DFT results

Compound, Symmetry, System, Theory, Remark, Result
Ni4Zr3Ge2Si2, "C2/m, no. 12", "neutral Ni_Ge, 33-atom host supercell, chemical potentials taken from the elemental phases", MACE-MPA-0 (machine-learned potential), -, energy of formation 1.07 eV
InZnPtZr, -, "(110) slab, t ≈ 9 Å, outermost In atoms replaced with Al", r2SCAN, doubtful: the gap is so narrow that the bands may be crossed or inverted, theoretical lowest direct band-gap energy E_dir 0.048 eV
Ir2PdGa3, P4/mmm, "(110) surface, 10.3 Å film", v2-sregTM, -, theoretical band gap E_g 0.00 eV
RhMg4Ca, "Pmma, no. 51", "Ag_Mg (6-fold site), substituted fraction x = 1/16", rVV10, -, average DOS within approximately ±0.4 eV of the Fermi level 0.515 states/eV per atom